We ran HSE06 on Sr3Cr2TiO9 (C2) and found that its largest unsigned sphere-projected magnetic moment among chromium sites is 1.64 μ_B. When thallium copper mercury fluoride (Tl3Cu2HgF9) (#164) is calculated with HSE06, the largest unsigned sphere-projected magnetic moment among copper sites is 0.85 μ_B. When sodium lithium uranium chloride (Na2LiUCl6) (#146) is calculated with HSE06, the largest unsigned sphere-projected magnetic moment among uranium sites is 2.71 μ_B. We ran HSE06 on MgNiMoO(PO4)2 (#62) and found that its largest unsigned sphere-projected magnetic moment among nickel sites is 1.72 μ_B and its largest unsigned sphere-projected magnetic moment among molybdenum sites is 0.99 μ_B.